When PbGe7SeTe7 [Cm] is calculated with PET-OMat-S (machine-learned potential), the enthalpy of formation is -0.14 eV atom⁻¹. We ran LDA on VNO2Cl6 [Cmmm] (remark: doubtful: it includes the strain energy of another functional's geometry) and found that its enthalpy of formation is -0.79 eV atom⁻¹. We ran SOGGA11 on Ni4BiSn2Sb [I4/mmm] and found that its enthalpy of formation is -0.08 eV atom⁻¹. We ran SevenNet-0 (machine-learned potential) on HoNaO2 [R-3m] and found that its enthalpy of formation is -2.85 eV atom⁻¹. When K2NiF4-type Ca2GeO4 is calculated with LDA, the enthalpy of formation is -2.84 eV atom⁻¹. We ran optPBE-vdW on Ni5Zn [Cmmm] (remark: doubtful: it includes the strain energy of another functional's geometry) and found that its enthalpy of formation is -0.06 eV atom⁻¹. We ran mBEEF on V2S3 [R-3c] and found that its enthalpy of formation is -0.89 eV atom⁻¹. When MoHfSnS6 [P3m1] is calculated with LDA (remark: doubtful: it includes the strain energy of another functional's geometry), the enthalpy of formation is -0.93 eV atom⁻¹. When HgGa4P4Te [R3m] is calculated with MS0, the enthalpy of formation is -0.30 eV atom⁻¹. When Pt2Si (I4/mmm) is measured, the formation enthalpy is -213 kJ/mol (298 K). We ran RPA@PBEsol on Pt2Si [I4/mmm] (remark: doubtful: it includes the strain energy of another functional's geometry) and found that its enthalpy of formation is -0.68 eV atom⁻¹. When TiNb2Pt4Al [R-3m] is calculated with MS2 (remark: doubtful: it includes the strain energy of another functional's geometry), the enthalpy of formation is -0.65 eV atom⁻¹. We ran r2SCAN on Ca2VO4 [I-42d] (spins ferromagnetic) and found that its enthalpy of formation is -3.05 eV atom⁻¹. When Re2MoWTe8 [Imm2] is calculated with SG4 (remark: doubtful: it includes the strain energy of another functional's geometry), the enthalpy of formation is 0.01 eV atom⁻¹. When CaSn2Te3 [P-3m1] is calculated with rSCAN, the enthalpy of formation is -0.77 eV atom⁻¹. When Sc3La3P2As3Sb [Cm] is calculated with r2SCAN (remark: doubtful: it includes the strain energy of another functional's geometry), the enthalpy of formation is -1.53 eV atom⁻¹. We ran r2SCAN-L on Ge2SnSSe2 [Imm2] (remark: doubtful: it includes the strain energy of another functional's geometry) and found that its enthalpy of formation is -0.25 eV atom⁻¹. We ran r2SCAN on AlFe4Co8Si3 [Pm-3m] and found that its enthalpy of formation is -0.45 eV atom⁻¹. When Rh2BaGe2 [I4/mmm] is calculated with rev-vdW-DF2 (remark: doubtful: it includes the strain energy of another functional's geometry), the enthalpy of formation is -0.71 eV atom⁻¹. When HfSn4S4Se6 [P3m1] is calculated with PET-OMat-S+D3(BJ) (machine-learned potential), the enthalpy of formation is -0.64 eV atom⁻¹. When ZnRhTe [F-43m] is calculated with SevenNet-l3i5 (machine-learned potential), the enthalpy of formation is -0.40 eV atom⁻¹. When Cu3RuMg4 [P4/mmm] is calculated with PBEsol, the enthalpy of formation is 0.02 eV atom⁻¹. We ran PBEsol on InAg3Se2 [R32] and found that its enthalpy of formation is -0.03 eV atom⁻¹. When ReHfSe3Te [Pm] is calculated with optB88-vdW (remark: doubtful: it includes the strain energy of another functional's geometry), the enthalpy of formation is -0.54 eV atom⁻¹. We ran r2SCAN on La5LuSb6 [C2/m] and found that its enthalpy of formation is -1.47 eV atom⁻¹.